Relaxed structures from a DFT study of the reaction Ni(dmap)2* → Ni(dmap)* + dmap* on Al/Ni-terminated NiAl(110) precovered with 4.9 C2H5 per nm²

They can include metastable forms and reference structures, such as a clean host or a free molecule. Learned potentials proposed many of the starting structures, and made any amorphous part.

A slab (Al56C16H40Ni56), relaxed in rev-vdW-DF2 with the first 56 atoms held:
168
Lattice="14.112 0 0 -4.704 11.6418 0 0 0 27.5" pbc="T T F"
Ni 0 0 6
Ni 7.056 0 6
Al 4.704 0.832 6
Al 11.76 0.832 6
Ni 2.352 1.663 6
Ni 9.408 1.663 6
Al 0 2.495 6
Al 7.056 2.495 6
Ni 4.704 3.326 6
Ni 11.76 3.326 6
Al 2.352 4.158 6
Al 9.408 4.158 6
Ni 0 4.989 6
Ni 7.056 4.989 6
Al -2.352 5.821 6
Al 4.704 5.821 6
Ni 2.352 6.652 6
Ni 9.408 6.652 6
Al 0 7.484 6
Al 7.056 7.484 6
Ni -2.352 8.316 6
Ni 4.704 8.316 6
Al 2.352 9.147 6
Al 9.408 9.147 6
Ni 0 9.979 6
Ni 7.056 9.979 6
Al -2.352 10.81 6
Al 4.704 10.81 6
Ni 3.528 0 8.037
Ni 10.584 0 8.037
Al 1.176 0.832 8.037
Al 8.232 0.832 8.037
Ni 5.88 1.663 8.037
Ni 12.936 1.663 8.037
Al 3.528 2.495 8.037
Al 10.584 2.495 8.037
Ni 1.176 3.326 8.037
Ni 8.232 3.326 8.037
Al -1.176 4.158 8.037
Al 5.88 4.158 8.037
Ni 3.528 4.989 8.037
Ni 10.584 4.989 8.037
Al 1.176 5.821 8.037
Al 8.232 5.821 8.037
Ni -1.176 6.652 8.037
Ni 5.88 6.652 8.037
Al 3.528 7.484 8.037
Al 10.584 7.484 8.037
Ni 1.176 8.316 8.037
Ni 8.232 8.316 8.037
Al -1.176 9.147 8.037
Al 5.88 9.147 8.037
Ni -3.528 9.979 8.037
Ni 3.528 9.979 8.037
Al 1.176 10.81 8.037
Al 8.232 10.81 8.037
Al 11.765 0.8 10.05
Al -0.001 2.486 10.009
Al 7.097 2.499 10.038
Ni 11.781 3.33 10.016
Al 2.324 4.128 10.016
Ni -0.03 4.971 10.008
Al -2.341 5.829 10.027
Ni 9.425 6.653 10.036
Ni -2.358 8.339 10.036
Al -2.368 10.791 10.016
Al 4.771 10.816 10.044
Ni 9.401 11.622 10.035
Al 4.694 0.813 10.074
Ni 2.367 1.643 10.123
Ni 9.444 1.638 10.06
Ni 4.693 3.318 10.146
Al 9.411 4.142 10.07
Ni 7.065 4.957 10.145
Al 4.72 5.801 10.067
Ni 2.357 6.658 10.062
Al 0.003 7.471 10.062
Al 7.08 7.461 10.085
Ni 4.702 8.293 10.083
Al 2.352 9.14 10.095
Al 9.422 9.128 10.13
Ni 7.103 9.931 10.079
Ni 0.026 9.974 10.131
Ni 2.344 11.63 10.115
Ni 5.906 1.699 11.877
Ni 12.957 1.698 11.919
Ni 1.127 3.281 11.943
Ni 3.404 4.935 11.879
Ni 10.653 5.013 11.943
Ni 3.624 10.08 11.905
Ni -1.229 11.54 11.928
Ni -1.193 6.591 11.991
Ni 5.872 6.667 12.012
Ni 1.146 8.244 12.028
Ni 10.705 0.035 12.149
Al 1.091 0.836 12.121
Al 8.318 0.869 12.135
Al 10.631 2.546 12.06
Ni 8.242 3.269 12.109
Al 1.116 5.737 12.101
Al 8.322 5.8 12.116
Al 10.63 7.49 12.108
Al -1.154 9.036 12.116
Al 5.896 9.144 12.091
Ni -3.432 10.069 12.103
Al 8.239 10.766 12.129
Al -1.171 4.138 12.231
Al 5.897 4.167 12.245
Al 3.51 7.461 12.187
Ni 8.253 8.228 12.171
Al 3.496 2.466 12.386
Al 1.163 10.842 12.376
H 5.509 6.365 13.831
H 1.577 8.47 13.835
C -2.908 11.116 13.859
C 8.205 2.383 14.007
C 5.444 5.234 13.963
C 2.615 8.029 13.959
H -1.815 11.296 13.962
H 4.359 5.096 14.13
C 8.579 7.371 14.05
C 6.767 11.552 14.075
H 1.369 0.467 14.156
H 8.16 1.279 14.195
H 8.514 6.263 14.2
H 3.189 8.908 14.298
H 7.716 10.991 14.264
H 11.749 0.935 14.365
C 3.69 2.304 14.428
H 7.217 2.695 14.374
H 9.627 7.552 14.359
C 1.365 11.113 14.415
H 5.995 0.56 14.586
H 2.416 10.851 14.629
H 3.777 1.238 14.683
H 10.3 2.509 14.674
H 4.675 2.733 14.671
H 1.927 6.117 14.793
H 5.453 9.948 14.818
C 9.305 2.911 14.935
H 9.395 4.005 14.88
H 6.597 7.813 14.88
H -2.79 9.197 14.916
H 1.598 2.57 15.042
H 9.714 9.941 14.965
C -3.322 10.157 14.99
H 4.798 11.571 15.028
H 2.549 4.048 15.098
C 2.5 7.009 15.098
C 7.658 8.002 15.097
H 7.786 9.091 15.137
C 5.729 10.988 15.053
H 7.282 4.963 15.155
H 0.311 9.317 15.159
C 2.601 2.965 15.276
C 6.191 4.923 15.27
H 3.489 6.663 15.433
C 0.44 10.385 15.396
H -0.565 10.83 15.413
H 5.943 3.915 15.636
H 9.108 2.627 15.985
H 1.985 7.445 15.971
H -3.087 10.6 15.975
H 5.913 5.631 16.07
H 7.875 7.605 16.105
H 6.111 11.01 16.09
H 2.777 2.811 16.356
H 0.827 10.444 16.428
